PBEsol on HSE06 geometries gives C on Si's site next to Mg on Si's site in 4H-SiC [P63mc] (4H polytype, charge -1, spin 1/2, on the quasi-cubic site of Si and the quasi-cubic site of Si, about C1 symmetry, nucleus: C with 4 Si at 1.88 to 1.90 Å, 2.91 Å from the atom with the most spin) an isotropic ¹³C hyperfine coupling a of 9.00 MHz, an axial ¹³C hyperfine coupling b (A∥ = a + 2b) of 4.87 MHz and a net spin on the atom (in its Voronoi cell) of 0.045 electrons.
r2SCAN+rVV10 predicts that the reaction Se-Se + CH3OH → Se-OCH3 + H-Se of one molecule with one Se-Se bond in GeSe₂ (amorphous) (at one 2.38 Å bond picked for a low transition state, with the attacked Se bonded to 1 Ge and 1 Se, and the leaving Se to 1 Ge and 1 Se at an angle of 96° to the bond, before the molecule comes) (remark: a learned potential made the glass) has a Bader charge of the attacked Se of -0.24 e and a Bader charge of the leaving Se of -0.28 e.
r2SCAN+rVV10 on rescaled rev-vdW-DF2 geometries gives Sb substituting for one Ti atom 1.3 Å beneath the Si-terminated (021) surface of C49-TiSi₂ (a < c < b axis convention, Sb leaves the site on relaxation) (remark: the same calculation in rev-vdW-DF2 missed its lab check on pure metals; the real surface would probably be partly covered by its own adatoms) a substitution energy (Sb taken from gaseous SbH3 minus 3/2 H2, Ti returned to solid Ti) of 1.07 eV.
G0W0@ωB97X-D3(BJ)//ωB97X-D3(BJ) predicts that gaseous Ga(acac)2 (name: bis(acetylacetonato)gallium) (remark: not checked against measurements) has a binding energy of occupied level 19 (counted from the highest, with levels of like energy grouped) of 13.9 eV, a binding energy of occupied level 20 (counted from the highest, with levels of like energy grouped) of 14.0 eV, a binding energy of occupied level 21 (counted from the highest, with levels of like energy grouped) of 14.2 eV, a binding energy of occupied level 22 (counted from the highest, with levels of like energy grouped) of 14.4 eV, a binding energy of occupied level 23 (counted from the highest, with levels of like energy grouped) of 15.0 eV and a binding energy of occupied level 24 (counted from the highest, with levels of like energy grouped) of 15.1 eV.
r²SCAN predicts that undissociated screw dislocation with interstitial Ga at its core, in silicon [Fd3̄m] (Burgers vector 1/2⟨110⟩, line along ⟨110⟩, core structure: glide set, reconstructed with a double period, one defect per 15.4 Å of line) (remark: not checked against measurements) has a transition level above the bulk valence band (0/-1, at the core) of 0.37 eV.
r²SCAN gives Ta on Hf's site next to interstitial H in HfO2 [Pca21] (charge -1, C1 symmetry, atom: the defect's H, with 1 Ta, 2 Hf and 3 O as neighbours) a single-atom (Einstein) wavenumber (stiffest axis, with all other atoms held) of 1684 cm-1, a single-atom (Einstein) wavenumber (middle axis, with all other atoms held) of 1453 cm-1 and a single-atom (Einstein) wavenumber (softest axis, with all other atoms held) of 976 cm-1.
ωB97M-V/C-PCM//B3LYP-D4 predicts that the aqueous Sc(OH)₂(H₂O)-OSc(OH)₂(H₂O) + H₂O₂ reaction (Sc–O cleaved, etchant O–O bond preserved, Sc₂O₃ cluster model) (with 3 extra explicit water molecules and 1 M etchant, route where the new group first attaches to the metal) (remark: this method missed its lab check; in ωB97M-V/SMD it lies below a neighboring minimum, so is no barrier from that side; includes the metal's uptake of water; the metal may hold too few waters; forms with a further bridge, which can be much lower, were left out) has a Gibbs energy of the second transition state relative to the separated reactants (H transfer, 25 °C) of -112.4 kJ/mol.
r2SCAN on HSE06 geometries predicts that an antimony atom occupying a hafnium lattice site in HZO [Pc] (polar orthorhombic phase, Hf and Zr in alternate (001) planes, charge 0, spin 1/2, about C1 symmetry, nucleus: O with 1 Sb at 2.04 Å, 1 Hf at 2.13 Å and 1 Zr at 2.17 Å, 2.04 Å from the atom with the most spin) (remark: this charge is never the stable one) has a quadrupole coupling eQVzz/h of ¹⁷O of -4.31 MHz and a net spin on the atom (in its Voronoi cell) of 0.126 electrons.
PBEsol predicts that the antipolar Pbca phase of Hf₀.₅Zr₀.₅O₂ with Y and W substituted on 12.5% and 6.25% of the cation sites, respectively (0 GPa, Hf₁₃Zr₁₃Y₄W₂O₆₄ quasirandom supercell, single configuration) (remark: not checked against measurements) has a shortest edge of the pseudocubic cell of 5.037 Å, a middle edge of the pseudocubic cell of 5.087 Å and a longest edge of the pseudocubic cell of 5.251 Å.
r²SCAN gives an O atom (bonded to 3 Ga; 3.05 Å from the defect) at an O vacancy (charge +2; the missing O was bonded to 3 Ga; nearest metals Ga at 2.4 Å, Ga at 2.5 Å, Ga at 2.7 Å, Ga at 3.1 Å and Ga at 3.7 Å) in a-Ga₂O₃ (remark: such values missed their lab check; a learned potential made the glass; includes a lasting rearrangement of the glass) a quadrupole coupling C_Q of ¹⁷O of 5.79 MHz and a field-gradient asymmetry η of 0.54.
RPBE//rev-vdW-DF2 gives the surface reaction CH₃CH(CH₃)OH_ads → CH₃CH(CH₂)OH_ads + H_ads on Ru(0001) with 9.8 × 10¹⁴ cm⁻² of preadsorbed O (A = 1.02 nm²) (remark: the barrier may be too high, as the path starts above the reactants' lowest state; any barrier to entering the layer is left out) an energy of the transition state relative to the gas-phase reactant of 1.10 eV.
DD-PBE0 on HSE06 geometries predicts that Ga on As's site next to Ga on As's site in zinc-blende GaAs [F-43m] (charge -1, spin 1/2, about C1 symmetry, nucleus: As with 4 Ga at 2.44 to 2.47 Å, 3.93 Å from the atom with the most spin) (remark: sensitive to the k-mesh) has a quadrupole coupling eQVzz/h of ⁷⁵As of -40.0 MHz and a net spin on the atom (in its Voronoi cell) of 0.067 electrons.
PBEsol predicts that the band of the O-H stretch of OH bonded to Si (one mode per cell) at the reacting site after the step O-H* + Hf(OiPr)4 → O-Hf(OiPr)3* + iPrOH on α-cristobalite SiO₂(101) slab bearing 4.9 single silanols (≡Si-OH) per square nanometer of surface (simulation cell of 1.6 nm²) (remark: not checked against measurements; another conformer than in r2SCAN+rVV10; the product may have lower forms) has an infrared intensity (per cell, field normal to the surface) of 0.7 km/mol.
rev-vdW-DF2 gives the step BH₃* + F* → BH₂* + HF* on Ir(211) with a preadsorbed F coverage of 12.8 nm⁻² (A = 1.09 nm²) (remark: this method missed its lab check on clean surfaces' barriers; the layer rearranges into a higher form than its reference, and a lower one may exist; it binds differently on the clean surface; the clean surface's value is doubtful) an energy of the transition state less that on the clean surface, both relative to the gas of 1.73 eV.
harmonic transition-state theory on r2SCAN+rVV10//rev-vdW-DF2 gives the reaction Si₃H₈* → SiH₃SiH₂SiH₂* + H* on Si-terminated tetragonal WSi₂(112) precovered with 4.8 CH₃ per nm² (A = 1.24 nm²) (remark: the same calculation in rev-vdW-DF2 missed its lab check on clean surfaces' barriers) a log10 of the forward rate constant in s⁻¹ (200 °C) of 3.3, a log10 of the forward rate constant in s⁻¹ (300 °C) of 4.7, a log10 of the forward rate constant in s⁻¹ (400 °C) of 5.7, a log10 of the backward rate constant in s⁻¹ (300 °C, per site at unit coverages) of 5.1 and a log10 of the reaction probability per collision from the gas (300 °C, if the layer doesn't block it) of -9.3.
r2SCAN ΔSCF on r2SCAN+rVV10 geometries gives a Ta atom (bonded to 5 O, and to O of the surface) of intact adsorbed Ta(OEt)5 on hydroxylated α-Al₂O₃(0001) termination with 15.3 μ-OH/nm² (surface coverage 0.73 nm⁻²) (remark: not checked against measurements; less sure for a transition metal in a compound) a core-level Ta 4f7/2 binding-energy shift (relative to Ta bonded to 5 O in gaseous Ta(OEt)5) of -0.57 eV, an initial-state part of the Ta 4f7/2 shift (relative to Ta bonded to 5 O in gaseous Ta(OEt)5) of 0.33 eV and a final-state (screening) part of the Ta 4f7/2 shift (relative to Ta bonded to 5 O in gaseous Ta(OEt)5) of -0.90 eV.
HSE06 predicts that interstitial H in amorphous In-Nb oxide (In:Nb = 5:1) (Fermi level at the conduction band minimum, against ½H2) (remark: a learned potential made the glass; not checked against measurements; single trapped electrons weren't searched, and may be lower in hybrids) has a standard deviation over sites of the formation energy (charge +1) of 0.23 eV and a standard deviation over sites of the formation energy (charge -1, counting only the hydride at -1) of 0.25 eV.
r2SCAN with HSE06 band edges gives vanadium (V, which isn't a vacancy) on Dy's site in Dy2O3 [Ia-3] (on the 24d site with 6 O neighbours at a mean 2.28 Å, with the pure elements as reservoirs) (remark: the guest's 4f shell is frozen; not checked against measurements) a formation energy with Fermi level in mid gap of 3.61 eV and a most stable charge with Fermi level in mid gap of 1 e.
r2SCAN+rVV10 gives one triplet O2 molecule in ZrO₂ (amorphous) (at one cell's bottleneck, in a ring of 5 Zr and 5 O atoms, centred 1.09 Å from the nearest atom of the undisturbed glass, closest contact O to O 2.15 Å) (remark: a learned potential made the glass; bonds of the glass change; the search can miss sites where the gas takes an electron or reacts; for the intact gas, which may also react with the glass; the gas is partly an ion, which semilocal DFT favours; some of the gas's spin passes to the glass; one of the path's saddles is unconfirmed, so the barrier may be too low; a lower path may be missing) a length of the hop over the barrier of 2.4 Å, a largest net move of an atom of the glass in the hop over the barrier of 1.9 Å, a barrier of that single hop from its shallower side (at coarser settings) of 0.68 eV and a barrier of that single hop from its deeper side (at coarser settings) of 2.28 eV.
rev-vdW-DF2 gives the bond scission of adsorbed CH₂OH that gives CHOH* and H* on rhodium (100) (remark: not checked against measurements) a reaction energy (each species adsorbed separately) of -0.39 eV.
r²SCAN predicts that C diffusion along the Σ13 (431)[-111] symmetric tilt grain boundary in fcc Cu (remark: this method missed its lab check) has a segregation energy from its most stable site in bulk Cu (negative if bound) of -0.86 eV.
r2SCAN+rVV10 + harmonic transition-state theory on rescaled rev-vdW-DF2 geometries and vibrations predicts that inward diffusion of F at the Al-terminated γ-TiAl(110) surface (indices of the four-atom cell, the most weakly bound atom of an adsorbed layer of 10.2 F atoms/nm² (7 per cell), with the others left on the surface, from its most stable site on the surface to that up to 2.15 Å deep) (remark: not checked against measurements; the slab may have a lower magnetic state; a lower route may have been missed; rough, as the saddle is mainly a motion of other atoms) has a log10 of the rate constant in s⁻¹ (200 °C) of -13.8, a log10 of the rate constant in s⁻¹ (300 °C) of -9.2 and a log10 of the rate constant in s⁻¹ (400 °C) of -6.0.
r²SCAN gives substitutional Ni on the In site at the P core of the Lomer edge dislocation in indium phosphide [F4̄3m] (Burgers vector 1/2⟨110⟩, line along ⟨110⟩, glide plane (001), core structure: 5/7 ring, one defect per 16.7 Å of line) (remark: the crystal between the cell's cores is strongly sheared) a distance from Ni to its nearest atom (in the bulk, charge -1) of 2.32 Å, a Löwdin charge of Ni (in the bulk, charge -1) of 0.86 e and a Hirshfeld moment of Ni (in the bulk, charge -1) of 1.29 μB.
binary-encounter-Bethe (BEB) theory on G0W0 levels//ωB97X-D3(BJ) gives gaseous HfH(iPr)3 (name: hydridotriisopropylhafnium) (remark: not checked against measurements) an electron-impact ionization rate coefficient (Maxwellian electrons, kT = 2 eV) of 1.3e-15 m³/s, an electron-impact ionization rate coefficient (Maxwellian electrons, kT = 3 eV) of 8.8e-15 m³/s, an electron-impact ionization rate coefficient (Maxwellian electrons, kT = 5 eV) of 5.2e-14 m³/s and an electron-impact ionization rate coefficient (Maxwellian electrons, kT = 10 eV) of 2.5e-13 m³/s.
r²SCAN gives a RuAl bicrystal (CsCl structure type) with Ru atoms replaced by Ti at its Σ9 (221)[11̄0] symmetric tilt boundary (areal solute density 1.25 atoms/nm²) (remark: not checked against measurements) a segregation energy from the same sort of site in bulk RuAl (negative if bound) (most stable site) of -0.94 eV.
HSE06 at r2SCAN's lattice gives a defect pair of an oxygen atom occupying a fluorine lattice site and a fluorine vacancy in calcium fluoride [Fm3̄m] (q = -1, C2v) a mean distance from O to 4 Ca neighbours (for the defect's O) of 2.217 Å.
LAK on r2SCAN geometries gives a Ga atom (bonded to 4 O; to 5 O without the defect; 3.84 Å from the defect) at interstitial H (charge -1; as a hydroxyl; nearest metals Zn at 2.4 Å, Ga at 2.5 Å, In at 2.6 Å, Zn at 2.7 Å and Zn at 2.7 Å) in amorphous InGaZnO_x (In/Ga/Zn molar ratio 1/4/1) (remark: such values missed their lab check; a learned potential made the glass; it may ionize in a larger cell; metals trap two of the electrons, and in HSE06 such forms are almost never as stable as charge +1) a quadrupole coupling C_Q of ⁷¹Ga of 21.9 MHz.
LC-ωPBE predicts that a trivalent silicon center bonded to two Si and one O near the interface of (001) silicon with a SiO₂ interlayer capped by HfO₂ (model 2) (0.5 Å into the Si from interface 1, the upper (001) face of Si against SiO2, total charge 0, reaction: Si• + H2O → Si-OH + H) (remark: one path at one site in one model; the released atom ends up bonded, not free; not checked against measurements) has an energy of the initial state relative to the neutral dangling bond alone and H2O in the gas of -0.12 eV, an energy of the transition state relative to the neutral dangling bond alone and H2O in the gas of 0.44 eV and an energy of the final state relative to the neutral dangling bond alone and H2O in the gas of -1.90 eV.
r2SCAN on HSE06 geometries predicts that a defect pair of a carbon atom occupying a boron lattice site and a nitrogen vacancy in zinc blende boron nitride (charge +1, spin 1/2, about C3v symmetry, nucleus: B with 4 N at 1.56 Å, 3.7 Å from the atom with the most spin, mean of 3 alike) has a quadrupole coupling eQVzz/h of ¹¹B of 0.12 MHz and a net spin on the atom (in its Voronoi cell) of 0.002 electrons.
r²SCAN predicts that an In atom (bonded to 6 O at 2.16 to 2.51 Å) in amorphous indium zinc oxide with an atomic In:Zn ratio of 1:2 (no defects, quench #3) (remark: such values missed their lab check, which had only other elements; a learned potential made the glass) has a quadrupole coupling C_Q of ¹¹⁵In of 168 MHz and a field-gradient asymmetry η of 0.29.
PBE0-D3(BJ)//ωB97X-D3(BJ) gives gas-phase ligand exchange between SiHCl₃ and BBr₃ to form SiBrCl₃ and BHBr₂ (remark: not checked against measurements) an activation enthalpy at 298 K (from separated reactants, singlet path) of 88.1 kJ/mol.
RPBE//r2SCAN+rVV10 predicts that the reaction N-AlCl2* + NH3 + NH3 → N-AlCl(NH2)* + NH3·HCl (co-reactant's ligand exchange; following N-H* + AlCl3 → N-AlCl2* + HCl; the grafted Al is bonded to one N and two NH2 of the surface) on (NH₂ + H)/AlN(101̄0) at a coverage of one NH₂ on each surface Al and one H on each surface N (simulation cell of area 0.93 nm²) (remark: r2SCAN+rVV10 missed its lab check on barriers) has an activation barrier (largest rise from a minimum to a saddle) of 0.89 eV, a transition-state energy (relative to the separated reactants) of 0.84 eV and a reverse barrier (largest rise from a minimum to a saddle) of 0.80 eV.